Computed values

[GGA-PBEsol] CoNi3Sc4(110) surface in P4/mmm, 6.6-Å-thick slab: net magnetization = 0.00 μ_B/atom
[r2SCAN+rVV10] Ga7P5Sb2 in Cm, Zn substituting for Ga (site 3 of 7), 1 in 21: ΔE_sub = -0.05 eV
[rev-vdW-DF2] Ni2Zn2Ge in P-3m1, (10-10) surface, 13.6 Å film: calculated band gap = 0.00 eV
[r2SCAN+D3(BJ)-ATM] Cu4Ge2Se5S in P1: energy relative to the composition-weighted average of Cu2GeSe3 and Cu2GeS3 in their Cc forms = 11.20 meV/atom
[r²SCAN] GeS2Sc4 in P21/m, neutral scandium vacancy (next to 2 Ge, 3 S and 1 Sc), calculated in a cell of 28 atoms: mean outward relaxation of the nearest neighbours around the defect = 0.008 Å, maximum atomic displacement in the host lattice = 0.241 Å
[SCAN+rVV10] CaHCl2 in P-1, Te substituting for Cl (site 1 of 2), 1 in 20: total spin magnetic moment of the cell = 1 Bohr magnetons, max. atomic spin moment m_s = 0.456 Bohr magnetons
[MS-B86bl] OSr2Te(110) surface in Cmcm, 12.2-Å-thick slab: EA = 1.99 eV
[MS-PBEl] V3Al in Fm-3m: electronic density of states near the Fermi level (within about 0.2 eV) = 0.818 states/eV per atom, average v_F = 1.513 10⁵ m/s
[LDA] Cu2HgSnTe4 in I-42m, Co substituting for Hg, 1 in 4 (remark: doubtful: the run may have ended in a false, metastable or unconverged electronic or spin state): total spin magnetic moment of the cell = 0.000 Bohr magnetons, max. atomic spin moment m_s = 0.000 Bohr magnetons
[r²SCAN] ThNCl in P4/nmm, (100) surface, 12.1 Å film: EA = 1.77 eV
[PBEsol+DMFT] MgV2O6 in C2/m, H substituting for O (2-fold site), 1 in 36: highest long-lived on-site d-electron moment in the paramagnetic (PM) phase = 0.988 Bohr magnetons, maximum instantaneous local moment of a d shell = 1.674 Bohr magnetons
[r2SCAN+D3(BJ)-ATM] titanite-type CaGe2O5 in C2/c, zinc substituting for germanium (6-fold site), 1 in every 8 substituted: total spin magnetic moment of the cell = 2 Bohr magnetons, max. atomic spin moment m_s = 0.680 Bohr magnetons
[GGA-PBEsol] TaNbO5 in P21/m, (010) surface, 7.7 Å film: valence band maximum below the vacuum level = 6.52 eV
[r²SCAN] F6OsRb2 in P-3m1, neutral native fluorine interstitial, calculated in a cell of 27 atoms: spin polarization around the Fermi energy = -97.26 %, total spin magnetic moment of the cell = 5 Bohr magnetons, max. atomic spin moment m_s = 1.222 Bohr magnetons
[GGA-PBEsol] Cd3Pb4S3Se4 in Cm: unit-cell edge length a = 12.91 Å, lattice parameter b = 5.897 Å, lattice parameter c = 9.222 Å, density = 7.563 g/cm3, mean NN distance = 2.764 Å, β angle of the conventional unit cell = 99.31 °
[r²SCAN] palmierite-type strontium orthovanadate, tellurium substituting for vanadium, 1 in every 4 substituted (remark: doubtful): total spin magnetic moment of the cell = 0.442 Bohr magnetons, max. atomic spin moment m_s = 0.097 Bohr magnetons
[HSE] AsNi2PPd2 in P4mm: atomic volume = 13.3 Å³/atom
[HISS] Ag4Se5Sn in I4/m: calculated band gap = 0.00 eV
[r2SCAN+D3(BJ)] AsS3Sc in Pnma, tin substituting for arsenic, 1 in every 8 substituted: ΔE_sub = -0.44 eV
[r²SCAN] GaMg6Zn in I4/mmm, thallium substituting for gallium, 1 in every 5 substituted: ΔE_sub = 0.42 eV
[LDA] InGa7As8 in Pm, neutral As vacancy (site 8 of 8), 32-atom cell: calculated E_LUMO − E_HOMO = 0.000 eV
[MACE-MPA-0 (machine-learned potential)] CMoW in P-3m1: atomic volume = 12.5 Å³/atom
[r²SCAN] ordered Sn0.25Ge0.75(110) surface in I-42d, film thickness: 10.4 Å, termination: H: EA = 3.65 eV
[r²SCAN] L12 MnNi3, palladium substituting for nickel, 1 in every 24 substituted: electronic density of states near the Fermi level (within about 0.4 eV) = 0.648 states/eV per atom, spin polarization around the Fermi energy = -23.29 %, total spin magnetic moment of the cell = 43.3 Bohr magnetons, max. atomic spin moment m_s = 3.610 Bohr magnetons
[r2SCAN+rVV10] AuFeLa3(010) surface in C2/m, 3.8-Å-thick slab: net magnetization = 0.04 μ_B/atom
[r²SCAN] ordered Zn0.25Mg0.75S in Fmm2: atomic volume = 21.8 Å³/atom
[HSEsol] OsTe2 in Pnnm, (010) surface, 12.8 Å film: EA = 4.84 eV
[HSE] Co5CuGa4(110) surface in P4/mmm, 6.0-Å-thick slab (remark: doubtful: it includes the strain energy of another functional's geometry): E_surf = 0.79 J m⁻²
[HSE] As2BaNiTi(100) surface in I-4m2, 10.0-Å-thick slab: max. atomic spin moment m_s = 0.741 Bohr magnetons
[r2SCAN+D3(BJ)] Hf2Se10Sn2Zr in P-1, sulfur substituting for selenium (next to 1 Hf and 2 Sn), 1 in every 20 substituted: ΔE_sub = -0.27 eV
[r²SCAN] CaCdPd in Pnma: electronic density of states near the Fermi level (within about 0.4 eV) = 0.401 states/eV per atom
[r2SCAN+SOC] Mg2Te7Zn5 in Imm2, copper substituting for zinc (site 2 of 3), 1 in every 10 substituted (remark: doubtful: it includes the strain energy of another functional's geometry): ΔE_sub = 1.34 eV